Calculated properties

KHgCl3 (Pm-3m) by LAK -> incompressibility 33 GPa
chalcopyrite zinc silicon diphosphide by DFT (PBE) -> hole effective mass (harmonic mean over directions) 0.270 m₀; vs lab value: hole mass 0.4 m_e
BiScO3 (P3m1) by DFT (PBEsol) (remark: without LO-TO splitting) -> highest phonon wavenumber at q = 0 (without LO–TO splitting) 523 cm⁻¹
In2AlP2As (P3m1, No. 156) by SevenNet-0 (machine-learned potential) -> E_form -0.32 eV/atom
SiGeN2O (Cc, No. 9), +1% strain applied along the [100] axis by DFT (PBE) -> strain energy per atom 0.790 meV per atom, axial stress under uniaxial loading (tensile positive) 2.087 GPa
In2PAs (P3m1) by hybrid DFT (HSE06) -> calculated minimum direct band gap 0.990 eV
MnS (P63/mmc), on the lattice of MnSe by DFT (LDA) -> largest single-site spin moment (m_max) 3.375 μ_B; vs lab value: unstrained MnS (α, Fm-3m): ordered moment 5 μB (for Mn, low temperature, neutron diffraction)
HfTiV2Si4 (Pm, No. 6) by DFT (PBEsol) -> calculated Eg 0.00 eV
Bi2Te3 (R-3m), +2.4% biaxial strain in the (0001) plane by PBE+D3(BJ) -> lattice parameter a 4.493 Å, c-axis lattice parameter 29.47 Å, mass per unit volume 7.743 g/cm³, mean nearest-neighbour distance 3.124 Å, minimum distance from Te to its nearest neighbors 3.090 Å, distance from tellurium to the furthest atom in its first coordination sphere 3.262 Å; vs lab value: unstrained Bi2Te3 (hexagonal, R-3m): a = 4.383, c = 30.487 Å; unstrained Bi2Te3 (tellurobismuthite, R-3m): density 7.815 g/cm³
Ge2ZrTiO8 (P-42m, No. 111) by DFT (PBE) -> mass per unit volume 5.373 g/cm³, mean nearest-neighbour distance 1.883 Å, lattice parameter a 4.799 Å, c-axis lattice parameter 5.534 Å, mean Ge-site bond distance (CN = 8) 2.204 Å
GaAl3Sb2As2 (Pm, No. 6), +1% strain applied along the [010] axis by DFT (r2SCAN) (remark: without LO-TO splitting) -> highest phonon wavenumber at q = 0 (without LO–TO splitting) 353 cm⁻¹
SiGe (Cm, No. 8), applied [010]–[001] shear of +3% by HSE06@PBE -> calculated minimum direct band gap 1.442 eV
SnSi3C2Ge2 (Pmm2, No. 25) by DFT (PBEsol) -> average DOS within approximately ±0.2 eV of the Fermi level 0.212 states/eV per atom
Sn2GeSi3N8 (Pm, No. 6) by DFT (PBEsol) -> atomic volume 12.4 A^3/atom
ScInN2 (R-3m), -1.5% uniaxial strain along [0001] by HSEsol+SOC -> calculated minimum direct band gap 3.452 eV
Ru2Ni (P-62m, No. 189) by TPSS -> average DOS within approximately ±0.2 eV of the Fermi level 1.163 states/eV per atom